DFT results

r2SCAN+rVV10 run on Na₃Al₁₃Te₂₀ (R3), (21-31) face (remark: perhaps lowered by a distortion) finished: surface energy per unit area = 0.5 J m-2
r²SCAN run on Ta₈MoN₁₅ (C2/m) finished: elastic shear modulus = 105 GPa, elastic modulus = 276 GPa